Computed values

Formula; Space group; Case; Method; Remark; Incompressibility [GPa]
MgIn2HfO6; #148; -; SevenNet-l3i5 (machine-learned potential); doubtful: the cells may differ in a second way, such as a distortion that only some of them made, so their differences needn't come from the stated change; 127
YOBr (yttrium oxybromide); #166; cell parameters taken from YOCl; rev-vdW-DF2; -; 80
PbGa2Se2Te2; Cccm; -; PBEsol; -; 34
Ta4FeCu3; #123; -; PBEsol; -; 205
LuZrBi; #129; -; PET-OMat-S (machine-learned potential); -; 64
RuCo4Ni5; #156; -; PET-OMat-S (machine-learned potential); -; 191
NbPt2Al3; #123; -; r2SCAN; -; 184
ZrW2C2; Immm; -; PBEsol; -; 220
Au2NiSn; P4/mmm; -; r2SCAN; -; 123
FePtAl; P63/mmc; -; MACE-MPA-0 (machine-learned potential); -; 177
hexagonal zirconium monoxide; -; -; r2SCAN; -; 211
Hg3ZnSe4; #38; -; Stillinger-Weber (force field); -; 56